First-principles data

At the r2SCAN+D3(BJ) level, antimony substituting for sulfur (site 2 of 7) in Ta$_3$WS$_7$Se (space group No. 8) (1 in 21) shows an electronic density of states near the Fermi level (within about 0.4 eV) of 0.483 states/eV per atom.
According to DFT (PBEsol), a neutral Co interstitial in Co2BiO6 (space group P-31m) (27-atom cell) has an electronic density of states near the Fermi level (within about 0.4 eV) of 0.600 states/eV per atom, a spin polarization near the Fermi level of -19.75 %, a cell spin magnetic moment of 2.071 μ_B and a maximum atom-resolved spin moment of 0.235 μ_B.
At the DFT (PBEsol) level, Mg$_7$In$_4$Sn (space group No. 164) shows an electronic density of states near the Fermi level (within about 0.4 eV) of 0.342 states/eV per atom.
According to DFT (PBEsol), AuCu$_2$GaS$_4$ (space group No. 121) has an electronic density of states near the Fermi level (within about 0.4 eV) of 0.563 states/eV per atom.
According to r2SCAN meta-GGA, a neutral H interstitial in YPd6Al (space group P4/mmm) (32-atom cell) has an electronic density of states near the Fermi level (within about 0.4 eV) of 0.549 states/eV per atom.
At the r2SCAN+D3(BJ)+SOC level, a neutral molybdenum antisite on the tantalum site in Ta$_2$Mo$_3$ (space group No. 139) (25-atom cell) shows an electronic density of states near the Fermi level (within about 0.4 eV) of 0.497 states/eV per atom.
At the HSE06 hybrid DFT level, BaPd$_2$Cd (space group No. 59) shows an electronic density of states near the Fermi level (within about 0.4 eV) of 0.328 states/eV per atom.
According to DFT (PBEsol), Fe substituting for Co in MoRuCoAl9 (space group R3) (1 in 4) has an electronic density of states near the Fermi level (within about 0.4 eV) of 0.384 states/eV per atom, a spin polarization near the Fermi level of -30.42 %, a cell spin magnetic moment of 5.513 μ_B and a maximum atom-resolved spin moment of 1.940 μ_B.